Relaxed structures from a DFT study of the reaction SiH3Cl* → SiH2Cl* + H* on Si-terminated NbSi2(10-12) precovered with 9.1 Cl per nm²

They can include metastable forms and reference structures, such as a clean host or a free molecule. Learned potentials proposed many of the starting structures, and made any amorphous part.

A slab (Cl14Nb27Si60), relaxed in rev-vdW-DF2 with the first 45 atoms held:
101
Lattice="14.3393 0 0 -4.658 10.7008 0 0 0 25" pbc="T T F"
Si 10.837 1.617 6
Si 6.56 2.243 6.037
Si -0.275 5.184 6
Si 9.787 5.81 6.037
Si 2.952 8.751 6
Si -1.325 9.377 6.037
Si 13.782 0.504 6.487
Si 2.67 4.071 6.487
Si 5.897 7.638 6.487
Nb 8.364 0.541 6.881
Si 4.105 1.081 6.863
Nb 11.592 4.108 6.881
Si 7.332 4.648 6.863
Nb 0.479 7.674 6.881
Si 10.559 8.215 6.863
Nb 0.284 2.986 7.313
Nb 3.511 6.553 7.313
Nb 6.738 10.12 7.313
Nb 1.702 0.082 7.744
Nb 4.929 3.648 7.744
Nb 8.156 7.215 7.744
Si 9.119 3.031 7.763
Si -1.993 6.598 7.763
Si 1.234 10.165 7.763
Si 12.238 1.901 8.138
Si 1.126 5.468 8.138
Si 4.353 9.035 8.138
Si 6.803 2.023 8.588
Si 2.526 2.649 8.626
Si 10.03 5.59 8.588
Si 5.753 6.216 8.626
Si -1.082 9.157 8.588
Si 8.981 9.783 8.626
Si 9.748 0.911 9.076
Si -1.364 4.478 9.076
Si 1.863 8.045 9.076
Nb 4.331 0.947 9.47
Si 0.071 1.487 9.451
Nb 7.558 4.514 9.47
Si 3.298 5.054 9.451
Nb 10.785 8.081 9.47
Si 6.525 8.621 9.451
Nb 10.589 3.393 9.901
Nb -0.523 6.96 9.901
Nb 2.704 10.526 9.901
Nb 12.015 0.507 10.301
Si 5.072 3.447 10.321
Nb 0.886 4.062 10.329
Si 8.324 7.019 10.329
Nb 4.119 7.64 10.334
Si -2.824 10.589 10.337
Si 8.215 2.285 10.706
Si 11.411 5.843 10.706
Si 0.313 9.435 10.671
Si 2.696 2.431 11.215
Si 12.825 3.093 11.227
Si 5.937 6.009 11.237
Si 1.749 6.691 11.234
Si 4.988 10.253 11.23
Si 9.192 9.568 11.262
Si 5.737 1.334 11.733
Si -2.186 8.511 11.668
Si 8.925 4.965 11.765
Nb 6.782 8.504 11.926
Nb 0.247 1.378 12.007
Nb 3.52 4.944 11.958
Si -0.833 5.484 12.037
Si 10.443 1.814 12.115
Si 2.488 9.023 12.106
Nb 3.358 0.228 12.393
Nb 6.575 3.782 12.396
Nb 9.863 7.343 12.463
Nb 0.031 7.983 12.801
Si 12.318 0.004 12.946
Nb 7.992 0.841 12.904
Si 1.187 4.468 12.906
Nb 11.22 4.454 12.977
Si 4.209 2.772 13.092
Si 4.596 8.694 13.151
Si 7.424 6.444 13.276
Si -3.621 9.874 13.29
Si 8.84 3.156 13.383
Si 0.938 10.253 13.484
Si 12.392 2.172 13.728
Si -2.14 6.929 13.697
Cl 0.69 2.761 14.183
Cl 3.671 6.28 14.219
Si 1.412 6.412 14.338
Cl 3.436 1.543 14.725
Cl 6.503 4.997 14.724
Cl 8.958 7.146 14.869
Cl 6.462 0.699 15.085
Cl 9.673 3.956 15.163
Cl -1.894 5.239 15.178
Cl 9.526 0.541 15.257
Cl -3.764 9.938 15.398
Si 4.673 9.127 15.458
Cl 12.49 1.885 15.826
Cl 1.285 5.646 16.282
Cl 6.34 8.531 16.489
Cl 3.072 8.737 16.699
